formula & space group & functional & result \\
\hline
Gd5Y3O12 & I212121 & r2SCAN & lowest optical vibration at Γ 95 cm⁻¹ \\
MgFe3Cr8O16 & P-4m2, no. 115 & r2SCAN+U & lowest optical vibration at Γ 108 cm⁻¹ \\
CsHg2Br5 & P21/m & r2SCAN+rVV10 & lowest optical vibration at Γ 17 cm⁻¹; highest vibration at Γ, with the longitudinal shift 254 cm⁻¹ \\
Fe2Mo3O12 & Pbcn, no. 60 & r2SCAN+U+rVV10 & lowest optical vibration at Γ 22 cm⁻¹ \\